Computed values

Q: What does r2SCAN meta-GGA give for rhombohedral In2BiTe [R-3m]?
A: The unscreened plasma frequency is 5.9 eV, the rms electron speed at E_F is 1.04 ×10⁶ m/s, the ω_log is 7.2 meV, the λ-weighted rms phonon frequency √⟨ω²⟩ is 8.7 meV, the electron-phonon coupling constant λ times mean square phonon energy is 51 meV² and the λ-weighted median phonon energy is 8.8 meV.